Simulation summary

Co6Pd (100) surface (C2/m), thickness t = 4.2 Å; DFT (PBE); average nearest-neighbor distance 2.395 Å; film thickness measured between the outermost atomic centers 3.416 Å; shortest interatomic distance d_min 2.365 Å
O2-LiCoO2; DFT (PBEsol) (remark: doubtful); computed direct gap Eg,dir 1.133 eV
LiMg2Ga (110) surface (Fm-3m), thickness t = 9.2 Å; DFT (PBEsol); E_vac − EF 3.90 eV
TaNbAsP (Imm2), (100) surface, 5.1 Å film; DFT (PBE); E_vac − EF 4.60 eV
AgCuIn4 (I422), neutral silver monovacancy, calculated in a cell of 24 atoms; DFT (PBEsol); mean outward relaxation of the nearest neighbours around the defect -0.102 Å; displacement d_max of the most displaced host atom 0.124 Å
In3P2Sb (100) surface (I-4m2), thickness t = 6.5 Å; PW91 (remark: doubtful: it includes the strain energy of another functional's geometry); E_surf 0.49 J m-2
wurtzite ZnSe (10-10) surface, thickness t = 10.3 Å; HSE06@PBE; computed band-gap energy 2.74 eV [experimental value: bulk ZnSe (wurtzite, P63mc): band gap = 2.8 eV (300 K, direct)]
TiCu2Al (110) surface (P4mm), thickness t = 4.1 Å; DFT (PBE); density of states within about 0.2 eV of the Fermi energy 0.854 states/eV per atom
Mo3Se5Te (Cm), sheet, 2 layers; optB86b-vdW (remark: doubtful); ionization potential (IP) 4.95 eV
ordered ZnSe0.5S0.5 (Cm); DFT (PBEsol); D_calc 4.827 g/cc; average nearest-neighbor distance 2.355 Å; unit cell dimension a 14.40 Å; lattice parameter b 3.883 Å; unit-cell parameter c 6.722 Å; ∠(a, c) of the conventional cell 117.8 degrees
CaN2 (I4/mmm), Hf substituting for Ca, 1 in 8; DFT (PBEsol); unit cell dimension a 3.543 Å; unit-cell parameter c 5.843 Å; average of the 10 shortest interatomic distances from the doping site 2.396 Å; atomic volume change ΔΩ/Ω0 -1.597 %
InBi (P4/nmm), substitutional germanium impurity at the indium site, dopant: Ge, 25%; DFT (PBEsol); density of states within about 0.4 eV of the Fermi energy 0.380 states/eV per atom
brookite TiO2 (010) surface, thickness t = 13.9 Å; r2SCAN meta-GGA; computed band-gap energy 2.72 eV [experimental value: bulk TiO2 (brookite, Pbca): band gap = 3.2 eV (approximate)]
ordered Sb2Se1.5Te1.5 (Pm), free-standing 2D crystal, layer count 3; HSE06 hybrid DFT; computed band-gap energy 0.41 eV [experimental value: bulk Sb2Se1.5Te1.5 (alloy): optical gap = 0.09 eV (optical properties)]
ordered In0.25Ga0.75S (P3m1); PBE+D3(BJ); unit cell dimension a 3.666 Å; unit-cell parameter c 15.74 Å
Ba2SrTi3O9 (Amm2), substitutional lanthanum impurity at the barium site (site 1 of 2), 1-in-4 replacement; MACE-MPA-0 (machine-learned potential); substitution energy E_sub -1.64 eV
ZrSnS4 (P2/m), free-standing 2D crystal, layer count 2; HSE03; computed direct gap Eg,dir 1.581 eV
AuGaAl (110) surface (P4mm), thickness t = 6.5 Å; MACE-MPA-0 (machine-learned potential); E_surf 0.60 J m-2
Li5Mg (P-62m); DFT (PBE); density of states within about 0.4 eV of the Fermi energy 0.447 states/eV per atom; unscreened plasma energy averaged over polarisation directions 5.919 eV; in-plane Drude plasma frequency 5.737 eV; c-axis Drude plasma frequency 6.268 eV; direction-averaged resistivity scaling figure of merit (ρ0λ) 11.16 10⁻¹⁶ Ω m²; ρλ figure of merit for basal-plane transport 11.60 10⁻¹⁶ Ω m²
SiGe3N4O2 (P1); DFT (PBE); bulk modulus B0 91 GPa
In, (001) thin film, thickness ≈ 9 Å; DFT (PBE); E_vac − EF 3.93 eV
Li2ScBiS4 (C2/m); PET-OMat-S+D3(BJ) (machine-learned potential) (remark: without LO-TO splitting); top zone-centre optical mode 326 cm-1
Ba2Sn5Ge (Amm2); DFT-LDA; volume per atom 28.6 Å³/atom
Cu, (001) thin film, t ≈ 11 Å, outermost Cu atoms replaced with Ni; DFT-LDA; spin polarization near the Fermi level -53.21 %; highest spin magnetic moment among all atomic sites 0.356 μB
WSSe (P-6m2), substitutional niobium impurity at the tungsten site (next to 6 S), 1-in-8 replacement; PET-OMAD-S+D3(BJ) (machine-learned potential); substitution energy E_sub -1.14 eV
R8 Si, neutral interstitial hydrogen, calculated in a cell of 32 atoms; HSE03; computed electronic gap between occupied and empty levels 0.000 eV
Ba5Al9 (R-3m); PET-MAD-S 1.6 (machine-learned potential); formation energy per atom -0.29 eV/atom
scheelite SrWO4 (I4_1/a); HSE06@PBE; computed band-gap energy 6.25 eV
MgZnH4Se2O10 (P-1); r2SCAN meta-GGA (remark: doubtful: it includes the strain energy of another functional's geometry); ΔH_mix relative to MgH2SeO5 (C2/c) and ZnH2SeO5 (C2/c) -0.317 meV per atom
TiTa2N3 (001) surface (I4/mmm), thickness t = 6.5 Å; r2SCAN meta-GGA; density of states within about 0.2 eV of the Fermi energy 0.600 states/eV per atom
SnGeO4 (Cmmm), neutral Ge vacancy, 24-atom cell; DFT (PBE); computed maximum gap around the Fermi energy 1.206 eV; computed electronic gap between occupied and empty levels 0.000 eV
BiSb (R3m); PET-OMAD-S (machine-learned potential); volume per atom 32.3 Å³/atom